Simulation summary

1. CaRhAl11 in P-1, #2: HSE06 density of states within about 0.4 eV of the Fermi energy 0.310 states/eV per atom
2. inverse Heusler Mn2CoGa, substitutional aluminum impurity at the cobalt site (AlCo), substituted fraction x = 1/8: PBEsol (remark: doubtful) density of states within about 0.4 eV of the Fermi energy 0.629 states/eV per atom, electron spin polarization in an energy window around E_F 45.15 %, cell spin magnetic moment 16 μB, maximum local spin moment 2.604 μB
3. PdCoO2 delafossite, substitutional rhodium impurity at the palladium site (RhPd), x_Rh = 25%: PBEsol density of states within about 0.4 eV of the Fermi energy 0.517 states/eV per atom
4. ZrNb4CrC6 in P2/m, #10, neutral carbon self-interstitial (C(i)), 24 atoms per supercell: PBEsol (remark: not the ground state) density of states within about 0.4 eV of the Fermi energy 0.408 states/eV per atom, cell spin magnetic moment 0.000 μB, maximum local spin moment 0.000 μB
5. MgYAl4 in P-3m1, #164: TM density of states within about 0.4 eV of the Fermi energy 0.455 states/eV per atom
6. K8Na3Tl13 in R-3m: r2SCAN+SOC density of states within about 0.4 eV of the Fermi energy 0.330 states/eV per atom
7. Ti2V2GeSi in P4mm, #99, substitutional zirconium impurity at the vanadium site (Zr(V)), substituted fraction x = 1/8: r2SCAN density of states within about 0.4 eV of the Fermi energy 0.599 states/eV per atom
8. Hf3NbO in R-3m, #166: HSE06 density of states within about 0.4 eV of the Fermi energy 0.403 states/eV per atom
9. Ti4Ru5Si in P4/mmm, #123, neutral ruthenium vacancy (VRu) (site 1 of 3), 40 atoms per supercell: rVV10 density of states within about 0.4 eV of the Fermi energy 0.360 states/eV per atom
10. TaMo15 in Pm-3m, #221, neutral molybdenum vacancy (VMo) (site 3 of 4), 32 atoms per supercell: PBEsol density of states within about 0.4 eV of the Fermi energy 0.619 states/eV per atom
11. BaNb5O8 in P4/m, #83: v2-sregTM density of states within about 0.4 eV of the Fermi energy 0.185 states/eV per atom
12. Nb2MoZn in P4/mmm, Cu substituting for Zn, 10% Cu: BEEF-vdW density of states within about 0.4 eV of the Fermi energy 0.608 states/eV per atom
13. WCrB in Immm: r2SCAN density of states within about 0.4 eV of the Fermi energy 0.484 states/eV per atom
14. Ni2AuIn2 in P3m1, #156, substitutional copper impurity at the nickel site (CuNi) (next to 6 Au, 2 In and 3 Ni), substituted fraction x = 1/12: r2SCAN density of states within about 0.4 eV of the Fermi energy 0.505 states/eV per atom
15. Pt2Al in Pnma, #62: r2SCAN+rVV10 density of states within about 0.4 eV of the Fermi energy 0.343 states/eV per atom
16. ScNi2Ag in P4/mmm, #123, substitutional titanium impurity at the scandium site (TiSc), substituted fraction x = 1/8: r2SCAN density of states within about 0.4 eV of the Fermi energy 0.577 states/eV per atom
17. Pd5In2Ge in Pbam: r2SCAN+SOC density of states within about 0.4 eV of the Fermi energy 0.354 states/eV per atom
18. TaSnSe2 in P63/mmc, #194, neutral tantalum vacancy (VTa), 32 atoms per supercell: optB86b-vdW density of states within about 0.4 eV of the Fermi energy 0.465 states/eV per atom
19. Nb14MoRh in P4/mmm, #123: mBEEF density of states within about 0.4 eV of the Fermi energy 1.039 states/eV per atom
20. Hf5ZrTi2N4 in P1, #1, substitutional fluorine impurity at the nitrogen site (FN) (next to 3 Hf, 2 Ti and 1 Zr), substituted fraction x = 1/12: r2SCAN+D3(BJ) density of states within about 0.4 eV of the Fermi energy 0.437 states/eV per atom
21. LaYAsSb in R3m, #160, neutral antisite yttrium on the lanthanum sublattice (YLa), 28 atoms per supercell: r2SCAN+SOC density of states within about 0.4 eV of the Fermi energy 0.121 states/eV per atom
22. Hf6ZrCN6 in Cm, P substituting for N (site 2 of 6), 1 in 18: r2SCAN density of states within about 0.4 eV of the Fermi energy 0.273 states/eV per atom
23. Ir3Co5 in I4/mmm, #139, neutral antisite cobalt on the iridium sublattice (CoIr) (next to 8 Co and 4 Ir), 32 atoms per supercell: PBEsol density of states within about 0.4 eV of the Fermi energy 1.418 states/eV per atom, electron spin polarization in an energy window around E_F -12.91 %, cell spin magnetic moment 29.41 μB, maximum local spin moment 1.643 μB
24. PdNb2S6 in C2/m, Bi substituting for S (site 2 of 3), 1 in 18: r2SCAN+D3(BJ) density of states within about 0.4 eV of the Fermi energy 0.253 states/eV per atom